Calculated properties

crystal, space group, system, method, result
rock-salt HfN, Fm-3m, "Au substituting for Hf, 1 in 27", BLYP, "near-Fermi-level density of states (DOS, window half-width ≈ 0.4 eV) 0.275 states/eV per atom"
B1 Sc6 Se5, C2/m, "S atom occupying a Se lattice site (site 3 of 3), 1 in 15", r²SCAN, "near-Fermi-level density of states (DOS, window half-width ≈ 0.4 eV) 0.430 states/eV per atom"
Al8 Hf3 Ti1, R3m, "Nb atom occupying a Ti lattice site, 1 in 4", r2SCAN+D3(BJ)+SOC, "near-Fermi-level density of states (DOS, window half-width ≈ 0.4 eV) 0.384 states/eV per atom"
Ge3 Si1 Sn3, Cm, "N atom occupying a Ge lattice site (site 3 of 6), 8.33% N", optB88-vdW, "near-Fermi-level density of states (DOS, window half-width ≈ 0.4 eV) 0.198 states/eV per atom"
Ga2 Sc1 Y2, P4/mbm, "neutral Ga monovacancy, 30-atom cell", DFT-LDA, "near-Fermi-level density of states (DOS, window half-width ≈ 0.4 eV) 1.068 states/eV per atom"
SrCa2In2Ge, Cmcm, -, HISS, "near-Fermi-level density of states (DOS, window half-width ≈ 0.4 eV) 0.305 states/eV per atom"
Cr3 V2, I4/mmm, "neutral antisite Cr on the vanadium sublattice, 25-atom cell", optB88-vdW, "near-Fermi-level density of states (DOS, window half-width ≈ 0.4 eV) 0.717 states/eV per atom"
Au1 C1 Ti3, Cmcm, "N atom occupying a C lattice site, 1 in 6", r2SCAN+SOC, "near-Fermi-level density of states (DOS, window half-width ≈ 0.4 eV) 0.692 states/eV per atom"
Mo3 Nb1 S4 Se4, Pmm2, -, HSE06+D3(BJ), "near-Fermi-level density of states (DOS, window half-width ≈ 0.4 eV) 0.256 states/eV per atom"
Sb2Ga2STe5, Cm, -, rev-vdW-DF2, "near-Fermi-level density of states (DOS, window half-width ≈ 0.4 eV) 0.283 states/eV per atom"
Hf4 In1 N2 Zn1, P-6m2, "neutral antisite Hf on the In sublattice, 32-atom cell", r2SCAN+SOC, "near-Fermi-level density of states (DOS, window half-width ≈ 0.4 eV) 0.401 states/eV per atom"
Au1 Ga4 Ge3 Sr2, P-4m2, -, HSE, "near-Fermi-level density of states (DOS, window half-width ≈ 0.4 eV) 0.266 states/eV per atom"
Cu3 Li1 Mn1 Se4, P-43m, "neutral Mn monovacancy, 36-atom cell", GGA-PBEsol, "near-Fermi-level density of states (DOS, window half-width ≈ 0.4 eV) 0.587 states/eV per atom; spin polarization near EF 37.70 %; net spin magnetisation per cell 7.981 Bohr magnetons; highest spin magnetic moment among all atomic sites 2.891 Bohr magnetons"
Mo2 Si4 Ta1 Ti1, Pmm2, -, rSCAN, "near-Fermi-level density of states (DOS, window half-width ≈ 0.4 eV) 0.444 states/eV per atom"
Ag1 Ga2 La2, C2/m, "neutral antisite La on the Ag sublattice, 30-atom cell", GGA-PBEsol, "near-Fermi-level density of states (DOS, window half-width ≈ 0.4 eV) 0.836 states/eV per atom"
MgSc2Zn, P4/mmm, "neutral Sc-on-Mg antisite, 32-atom cell", GGA-PBEsol, "near-Fermi-level density of states (DOS, window half-width ≈ 0.4 eV) 1.046 states/eV per atom"